formula	space group	case	theory	result
N₂OTiZr	Cm, no. 8	+0.8% uniaxial strain along [100]	PBEsol	strain energy 0.337 meV atom⁻¹; tension-positive uniaxial stress 1.349 GPa
MgZn6O7	Cm	+1% biaxial strain in the (001) plane	SevenNet-0 (machine-learned potential)	strain energy 0.971 meV atom⁻¹; mean in-plane stress σ∥ (positive = tensile) 1.254 GPa
ordered ZnS₀.₅Se₀.₅	P3m1, no. 156	+4.5% uniaxial strain along [11-20], other dimensions held	PBEsol+D3(BJ)	strain energy 14.00 meV atom⁻¹; tension-positive uniaxial stress 4.765 GPa
ordered Mo₀.₃₇₅W₀.₆₂₅N	C2/m, no. 12	+2.4% uniaxial strain along [001]	MACE-MPA-0 (machine-learned potential)	strain energy 15.08 meV atom⁻¹; tension-positive uniaxial stress 20.08 GPa
anatase (O₂Ti)	-	+1% biaxial strain in the (001) plane	LDA	strain energy 1.973 meV atom⁻¹; mean in-plane stress σ∥ (positive = tensile) 3.063 GPa
CdMn₅Se	P4/mmm, no. 123	+1.6% biaxial strain in the (001) plane	PET-OMat-S (machine-learned potential)	strain energy 2.842 meV atom⁻¹; mean in-plane stress σ∥ (positive = tensile) 1.685 GPa
kyanite (Al₂O₅Si)	-	+1% uniaxial strain along [001]	PET-MAD-S 1.6 (machine-learned potential)	strain energy 0.824 meV atom⁻¹; tension-positive uniaxial stress 2.956 GPa
Ag₃Pd₃Sn₂	Pmm2, no. 25	+2.25% shear strain between [010] and [100]	PET-OMat-S (machine-learned potential)	strain energy 0.690 meV atom⁻¹; τ 0.550 GPa